{"compound": "cubic CeO₂", "space_group": "Fm-3m", "system": "(311)-oriented surface, fluorite phase, 16.4 Å slab model, atomic positions optimized in a (1×1) cell, cleaved between atomic layers separated by 0.82 Å, each face ending in oxygen", "method": "r2SCAN", "remark": "the clean faces are a reconstruction, which may need heat to form; may be a surface state", "ionization potential (IP) of the highest occupied state [eV]": 6.97}